Calculated properties

clean GaAs(110) surface after addition of 1.5 Cl/nm², recoil ejection of Cl from the surface, outermost Cl atom with 1 Cl-Ga bond to the surface, 4.538 eV recoil along the outward surface normal, 1.35 nm² cell, 0 K, single trajectory by r²SCAN molecular dynamics => instantaneous restoring force experienced by Cl at time 10.45 fs 1.94 eV/Å, instantaneous restoring force experienced by Cl at time 22.91 fs 1.91 eV/Å, instantaneous restoring force experienced by Cl at time 37.57 fs 1.46 eV/Å, instantaneous restoring force experienced by Cl at time 55.09 fs 1.08 eV/Å, instantaneous restoring force experienced by Cl at time 72.19 fs 0.62 eV/Å, instantaneous restoring force experienced by Cl at time 99.52 fs 0.34 eV/Å
m-HfO2(001), bare and reconstructed, then with O replaced by 2 Cl at 0.9 per nm², recoil ejection of Cl from the surface, outermost Cl atom with 1 Cl-Hf bond to the surface, 6.837 eV recoil along the outward surface normal, 1.06 nm² cell, 0 K, single trajectory by r²SCAN molecular dynamics (remark: the fragment may still share charge with the slab where its flight was stopped) => instantaneous restoring force experienced by Cl at time 82.98 fs 0.45 eV/Å